Simulation summary

| Crystal | Symmetry | System | Method | Remark | Result |
|---|---|---|---|---|---|
| tetragonal ZrNiSi | P4/nmm | (001) surface plane, thickness t = 12.7 Å | TM | doubtful: it includes the strain energy of another functional's geometry | surface energy 2.04 J/m² |
| triclinic In₆AsSb₅ | P1 | cadmium at the indium position (site 3 of 6), on 1 of 18 sublattice sites | r²SCAN | - | lattice constant a 4.567 Å; lattice constant b 9.156 Å; lattice constant c 10.25 Å; mean distance from the doped site to its 4 nearest neighbours 2.786 Å; change in volume per atom -0.656 % |
| hexagonal Sc₃Cu₄Si₂ | P6̄2m | (101̄0) surface plane, thickness t = 5.5 Å | r²SCAN | - | surface energy 1.95 J/m² |
| Hf3Cu | P4/mmm | Zr substituting for Hf (13-fold site), 1 in 24 | r²SCAN | - | density of states within about 0.4 eV of the Fermi level 0.862 states/eV per atom |
| orthorhombic HfW₂TiO₈ | Imm2 | (100) surface plane, thickness t = 10.1 Å | GGA-PBEsol | - | surface energy 0.95 J/m² |
| tetragonal ScCoC₂ | P4/nmm | (100) surface plane, thickness t = 5.0 Å | LDA | - | density of states within about 0.2 eV of the Fermi level 0.624 states/eV per atom |
| CoTeS | P3m1 | - | HSE06 | - | density of states within about 0.2 eV of the Fermi level 0.321 states/eV per atom; mean Fermi velocity 7.440 10⁵ m/s |
| cubic Y₂V₂O₇ | Fd3̄m | hafnium at the vanadium position, on 1 of 8 sublattice sites | HSE06 | - | substitution energy -2.63 eV |
| trigonal SrCa₃Cu₄ | P3m1 | (112̄0) surface plane, thickness t = 6.2 Å | HSE06 | - | work function 3.16 eV |
| orthorhombic RuBC | Amm2 | - | GGA-PBEsol | - | density 7.703 g/cm³; mean distance to the nearest neighbour 1.741 Å; mean distance from B to its 3 nearest neighbours 1.574 Å; mean distance from C to its 3 nearest neighbours 1.574 Å |
| tetragonal Fe₂PtNi | I4/mmm | (100) surface plane, thickness t = 7.3 Å | r²SCAN | - | surface energy 2.42 J/m² |
| monoclinic Ag₅Sn | C2/m | - | GGA-PBEsol | - | density of states within about 0.4 eV of the Fermi level 0.264 states/eV per atom |
| CsRbOsO4 | I-4 | Ba substituting for Rb, 1 in 4 | HSE06 | doubtful: it includes the strain energy of another functional's geometry | substitution energy -1.48 eV |
| orthorhombic pentaniobium trisilicide | Fmmm | cobalt at the silicon position (site 1 of 3), on 1 of 12 sublattice sites | r²SCAN | - | density of states within about 0.4 eV of the Fermi level 0.453 states/eV per atom |
| triclinic Ba₂Sb₂AsP₃ | P1 | - | GGA-PBEsol | - | volume 27.0 Å³ per atom |
| triclinic RbCN₅O₂ | P1 | strontium at the rubidium position, on 1 of 4 sublattice sites | HSE06 | - | calculated widest gap near the Fermi level 2.610 eV; calculated gap between filled and empty levels 0.663 eV; net spin moment of the cell 1 μB; largest spin moment on one atom 0.312 μB |
| orthorhombic RaAg₂SiSe₄ | I222 | - | PET-MAD-S 1.6 (machine-learned potential) | doubtful: it relaxed to a cell whose proportions differ from the given one's by over 8% | shear modulus (Hill average) 14.66 GPa; Young's modulus (Hill average) 39.46 GPa; Poisson's ratio (Hill average) 0.346; longitudinal speed of sound in a polycrystal 3.249 km/s; transverse speed of sound in a polycrystal 1.576 km/s; elastic Debye temperature 174.4 K |
| hexagonal CoNi₂InSb | P6̄m2 | (112̄0) surface plane, thickness t = 6.2 Å | r²SCAN | - | calculated band gap 0.00 eV |
| monoclinic AuAgC₄N₄ | P2/c | selenium at the nitrogen position (site 2 of 2), on 1 of 16 sublattice sites | r²SCAN | - | substitution energy 2.02 eV |
| monoclinic FeCo₂Pt₅Ni₂ | P2/m | (110) surface plane, thickness t = 9.2 Å | r²SCAN | - | magnetic moment 1.15 μB per atom |
| WMoTe₄ | - | tantalum at the tungsten position in a sheet, on 1 of 6 sublattice sites | vdW-DF3-opt2 | - | calculated widest gap near the Fermi level 0.968 eV; calculated gap between filled and empty levels 0.000 eV |
| tetragonal Sr₂Zn₅Sn₃ | P4mm | neutral tin vacancy (site 2 of 3), supercell size: 30 atoms, reference: pure elements | r2SCAN+D3(BJ) | - | formation energy 1.20 eV |
| cubic Ni₂As | Fm3̄m | silver at the nickel position, on 1 of 16 sublattice sites | r²SCAN | - | substitution energy 1.42 eV |
| trigonal PdTl₂F₆ | P3̄m1 | - | LDA | - | bulk modulus 46 GPa |
| rhombohedral NaLiPbGeCl₆ | R3 | - | r²SCAN | - | bulk modulus 12 GPa |
| wurtzite cadmium telluride | - | neutral interstitial hydrogen atom, Te-rich limit, 36-atom supercell | optB88-vdW | doubtful: it includes the strain energy of another functional's geometry | formation energy 1.78 eV |
| monoclinic Sr₃PdCu | P2₁/m | - | SevenNet-0 (machine-learned potential) | - | formation energy -0.30 eV per atom |
| double perovskite La₂CoPtO₆ | - | neutral oxygen vacancy (site 2 of 3), supercell size: 40 atoms, reference: pure elements | GGA-PBEsol | - | formation energy 2.87 eV |
| monoclinic PdNiAu₂Sn₆ | P2₁/c | (010) surface plane, thickness t = 12.8 Å | r2SCAN+rVV10 | - | surface energy 0.85 J/m² |
| trigonal SiBiTe₃ | P3̄1m | - | rev-vdW-DF2 | - | formation energy -0.16 eV per atom |
| Hf2Nb2CN2 | Imm2 | (010) surface, 11.1 Å film | HSE06 | - | work function 3.13 eV |
| trigonal BaLaPd₂Sb₂ | P3̄m1 | lead at the antimony position, on 1 of 8 sublattice sites | r²SCAN | - | density of states within about 0.4 eV of the Fermi level 0.403 states/eV per atom |